Simulation summary

| crystal | system | functional | remark | result |
|---|---|---|---|---|
| O-deficient site (V_O) with 2 H added, close to the a-Al$_2$O$_3$/a-SiO$_2$ interface | distance from interface 1 into the amorphous SiO$_2$: 1.7 Å | TASK | one site in one model; the passivant doesn't stay bonded at the defect; includes a wider rearrangement of the stack; an unsure charge correction; the same calculation in HSE06 missed its lab check | E(+4/+2) − E$_V$, with E$_V$ of amorphous Al$_2$O$_3$ 0.71 eV |
| N replacing O near the interface of an amorphous Al$_2$O$_3$ layer on amorphous InGaZn$_4$O$_7$ | at a depth of 0.3 Å in amorphous Al$_2$O$_3$ from interface 1, with 1 Al, 1 Ga and 2 Zn nearest neighbors | DFT-HSE06 | one site in one model; includes a wider rearrangement of the stack; not converged with the cell's size; this method missed its lab check | E(+2/+1) − E$_V$, with E$_V$ of amorphous Al$_2$O$_3$ 1.12 eV; E$_{CBM}$(a-Al$_2$O$_3$) − ε(+2/+1) 4.32 eV |
| V_O near the Al$_2$O$_3$/InP(001) interface (In-terminated InP) | 0.1 Å into the amorphous Al2O3 from interface 1, the upper cation-terminated (001) face of InP against Al2O3, at a site bonded to 1 Al + 2 In | DFT-HSE06 | one site in one model; one charge is only metastable; includes a wider rearrangement of the stack; a charge may be bound only by the small cell; this method missed its lab check | E(-1/-2) − E$_V$, with E$_V$ of amorphous Al$_2$O$_3$ 3.86 eV; E$_{CBM}$(a-Al$_2$O$_3$) − ε(-1/-2) 1.58 eV |
| near-interfacial O_i defect in an a-Al$_2$O$_3$/a-InGa$_3$Zn$_2$O$_8$ stack | interface 1, depth 2.4 Å into a-Al$_2$O$_3$, CN(Al) = 3 and CN(O) = 1 for charge 0, CN(Al) = 4 for charge -2 | DFT-HSE06 | one site in one model; a metastable level; this method missed its lab check | E(-1/-2) − E$_V$, with E$_V$ of amorphous Al$_2$O$_3$ 1.76 eV; E$_{CBM}$(a-Al$_2$O$_3$) − ε(-1/-2) 3.67 eV |
| single O vacancy near where noncrystalline Al$_2$O$_3$ meets the (11$\bar{2}$0) face of ZnO | z = 4.2 Å into a-Al$_2$O$_3$ (z = 0 at interface 1), bonding neighbors: 3 Al | DFT-HSE06 | one site in one model; one charge is only metastable; a lower structure may be missing; this method missed its lab check | E(+2/0) − E$_V$, with E$_V$ of amorphous Al$_2$O$_3$ 4.35 eV; E$_{CBM}$(a-Al$_2$O$_3$) − ε(+2/0) 1.09 eV |
| substitutional Si on the C site near the Al$_2$O$_3$/4H-SiC(0001) interface | Al$_2$O$_3$ on C-face 4H-SiC(000$\bar{1}$), interface 2, 3.2 Å deep in the 4H-SiC, site with 4 Si neighbours | DFT-HSE06 | one site in one model; a metastable level; this method missed its lab check | E(-1/-2) − E$_V$, with E$_V$ of amorphous Al$_2$O$_3$ 4.36 eV; E$_{CBM}$(a-Al$_2$O$_3$) − ε(-1/-2) 1.08 eV |
| H at an interstitial site near the interface between (001)-oriented bixbyite In$_2$O$_3$ and an amorphous Al$_2$O$_3$ overlayer | 0.9 Å into the bixbyite In2O3 from interface 1, bonded to 1 O at charge +1, bonded to 1 Al + 1 In at charge -1 | DFT-HSE06 | one site in one model; one charge is only metastable; includes a wider rearrangement of the stack; its depth differs with its charge; this method missed its lab check | E(+1/-1) − E$_V$, with E$_V$ of amorphous Al$_2$O$_3$ 4.25 eV; E$_{CBM}$(a-Al$_2$O$_3$) − ε(+1/-1) 1.19 eV |
| interstitial H near the interface of Al2O3 on cation-terminated In0.5Ga0.5As(001) | 4.4 Å into the amorphous Al2O3 from interface 1, the upper cation-terminated (001) face of In0.5Ga0.5As against Al2O3, bonded to 1 O at charge +1, bonded to 1 Al at charge -1 | DFT-HSE06 | one site in one model; one charge is only metastable; not converged with the cell's size; its depth differs with its charge; this method missed its lab check | E(+1/-1) − E$_V$, with E$_V$ of amorphous Al$_2$O$_3$ 3.71 eV; E$_{CBM}$(a-Al$_2$O$_3$) − ε(+1/-1) 1.73 eV |
| near-interface interstitial O atom in the Al$_2$O$_3$-on-Al$_{0.25}$Ga$_{0.75}$N(0001) stack | 4.8 Å into the Al0.25Ga0.75N from interface 1, the Ga face, (0001), of Al0.25Ga0.75N against Al2O3, bonded to 2 Al + 2 Ga at charge +2, bonded to 3 Al at charge -2 | DFT-HSE06 | one site in one model; includes a wider rearrangement of the stack; the defect moves or rebonds away from this site; this method missed its lab check | E(0/-2) − E$_V$, with E$_V$ of amorphous Al$_2$O$_3$ 3.33 eV; E$_{CBM}$(a-Al$_2$O$_3$) − ε(0/-2) 2.11 eV |